optB88-vdW//rev-vdW-DF2 gives the elementary step COH* + * → OH* + C* on Ru(10-15) (remark: not checked against measurements) a reaction energy relative to isolated adsorbed species, without coadsorbate interactions of -0.94 eV.

r2SCAN+rVV10//rev-vdW-DF2 predicts that NbBr5* + SiI3* → NbBr4* + SiBrI3* on NbSi2(10-12) (Si termination) (remark: this method puts whole depositions too far uphill) has a reaction energy relative to isolated adsorbed species, without coadsorbate interactions of 0.50 eV.

r2SCAN+rVV10//rev-vdW-DF2 predicts that the reaction cyclo[C(CH2CH3)(SiH3)CHCHCHCH]* → cyclo[C(CH2CH3)(SiH2)CHCHCHCH]* + H* on Ni/Si-terminated NiSi(010) (axes b < a < c) (remark: not checked against measurements) has a reaction energy relative to isolated adsorbed species, without coadsorbate interactions of -0.55 eV.

optB88-vdW//r2SCAN+rVV10 gives the reaction O-H* + B2H6 → O-BH2* + BH3* + H2 (with further changes of bonds) on SiOCH, modeled as methylated amorphous SiO2 with 2.8 Si-CH3 and 1.4 OH per nm² (1.45 nm² cell) (remark: not checked against measurements; one patch of a glass that a learned potential made; the slab may have a lower form) an E(separated products) − E(separated reactants), with the surface annealed of -0.13 eV.